According to optPBE-vdW, Pd₆Ga₆Al₂Cd (R3̄) has an energy of mixing from Pd2Ga2Al and Pd2Ga2Cd in the P-3m1 structure of -0.555 meV/atom.